Calculations on tetragonal In₃P₂Sb (I4/mmm, No. 139) (at 1 GPa) with HSE06 yield a N(E) within ~0.2 eV of E_F of 0.389 states/eV per atom.
Calculations on monoclinic Ni₃Pd₂Fe₂ (C2/m, No. 12) with LDA+SOC yield a net magnetic moment μ of 1.13 μB/atom.
With PBEsol, we obtain for orthorhombic Ru₂LuBP (Cmcm, No. 63) a bulk modulus of 204 GPa.
With r²SCAN+D3(BJ)-ATM, we obtain for Ca2Ti2SnO8 (C2/m) (+3% uniaxial strain along [001]) (remark: doubtful) a m_e* of 2.15 m_e.
With HSE06, we obtain for tetragonal ordered LaPd₂Sn₁.₅Si₀.₅ (P4̄m2, No. 115) a N(E) within ~0.2 eV of E_F of 0.421 states/eV per atom.
Calculations on GaZr₂C MAX phase with PBEsol yield a cell volume per atom of 16.6 Å^3/atom.
With DD-r²SCANH, we obtain for LaCuF4 (P4/mmm) a calculated bandgap of 4.95 eV.
Calculations on B-tantalum pentoxide (+2.25% uniaxial strain along [100]) with r2SCAN yield an elastic strain energy of 4.811 meV/atom and a uniaxial stress σ (positive in tension) of 5.871 GPa.
With PET-OMAD-S (machine-learned potential), we obtain for Pb3SnMgTe5 (R3m) a cell volume per atom of 31.4 Å^3/atom.
With MS2, we obtain for rhombohedral Sn₂Ga₂Co₃ (R3̄m, No. 166) a N(E) within ~0.2 eV of E_F of 0.306 states/eV per atom.
With LDA, we obtain for C6H4F4Br2P2 (P-1) (at 1.5 GPa) a cell volume per atom of 12.8 Å^3/atom.
With LAK, we obtain for TiAuIn2 (P4/mmm) an E_f of -0.18 eV atom⁻¹.
With LDA, we obtain for tetragonal Ni₅AuPt₄ (P4/mmm, No. 123) (remark: doubtful) a bulk modulus of 249 GPa.
With PBEsol, we obtain for tetragonal Sn₂Mn₂Sc (I4/mmm, No. 139) (remark: not the ground state) a net magnetic moment μ of 0.93 μB/atom.
Calculations on trigonal W₂TaS₄Se₂ (P3m1, No. 156) (+2.25% biaxial strain in the (0001) plane) with HSE03 yield a N(E) within ~0.2 eV of E_F of 0.207 states/eV per atom.
Measurements on SiSe2 (phase not stated) find a density of 3.665 g/cm³. With HSE06+D3, we obtain for monoclinic silicon diselenide (P2₁/c, No. 14) a unit cell dimension a of 6.543 angstrom, a cell parameter along the b axis of 17.13 angstrom, a length of lattice vector c of 6.240 angstrom, a density ρ of 3.610 g cm⁻³, a ⟨d_NN⟩ of 2.275 angstrom and a conventional-cell β of 101.9 °.
With MACE-MPA-0 (machine-learned potential), we obtain for triclinic ordered LaIn₀.₂₅Ga₀.₇₅O₃ (P1̄, No. 2) an E_f of -2.79 eV atom⁻¹.
Calculations on monoclinic Al₄In₂AsPSb₄ (Cm, No. 8) (+2.25% shear strain between [001] and [010]) with vdW-DF2 (remark: doubtful: the k-mesh, or the interpolation on it, may be too coarse) yield an elastic strain energy of 0.893 meV/atom and a shear stress component of 0.464 GPa.
With PBEsol, we obtain for orthorhombic Al₄GaY₂Si (Amm2, No. 38) (+1.5% biaxial strain in the (001) plane) a N(E) within ~0.2 eV of E_F of 0.252 states/eV per atom and an avg. in-plane stress (+ = tension) of 1.394 GPa.
With LDA, we obtain for TiNBr (R-3m) (+1.5% biaxial strain in the (0001) plane) a m_e* of 1.39 m_e.
With SevenNet-0 (machine-learned potential), we obtain for tetragonal AgScBa₂O₄ (P4/mmm, No. 123) an E_f of -2.51 eV atom⁻¹.
With SevenNet-l3i5+D3(BJ) (machine-learned potential), we obtain for β-indium monoselenide (+2% biaxial strain in the (0001) plane) a lowest zone-center optical phonon frequency (negative if imaginary) of 17.70 1/cm.
In experiments on SiO2 (amorphous), the electron mass is 0.5 m_e (film, tunnelling effective mass, thermally grown thin oxide, Fowler-Nordheim tunnelling). With WC, we obtain for monoclinic silica (Cc, No. 9) (+1.5% shear strain between [010] and [001]) a m_e* of 1.55 m_e.
Calculations on orthorhombic MgTa₃N (Cmcm, No. 63) with SOGGA11 yield a N(E) within ~0.2 eV of E_F of 0.330 states/eV per atom.
Calculations on monoclinic Ni₂CoWMoSi₄ (C2, No. 5) (C2 order with 0% unlike pairs) with HSE06 yield a N(E) within ~0.4 eV of E_F of 0.321 states/eV per atom.
With r2SCAN, we obtain for hexagonal Sn₂InAg₉ (P6̄m2, No. 187) (-1.5% biaxial strain in the (0001) plane) a cell volume per atom of 18.9 Å^3/atom.
Calculations on trigonal InNiTlF₆ (P312, No. 149) with TPSS yield a net magnetic moment μ of 0.22 μB/atom.
Calculations on rhombohedral potassium hexachlorocadmate (R3̄c, No. 167) (+1.5% biaxial strain in the (0001) plane) with HSE06 yield a calculated bandgap of 5.39 eV.
With r2SCAN, we obtain for tetragonal CuCo₂Hf₂ (P4/mbm, No. 127) a cell volume per atom of 15.0 Å^3/atom.
Calculations on hexagonal Zn₄Zr₃Si₂ (P6̄2m, No. 189) with HSE06 yield a bulk modulus of 123 GPa.
With CAM-B3LYP, we obtain for rhombohedral Au₃TeO₃F₃ (R3, No. 146) a cell volume per atom of 17.2 Å^3/atom.
Calculations on InAlSe2 (I-42d) with GLLB-SC yield a calculated min. direct gap of 2.833 eV.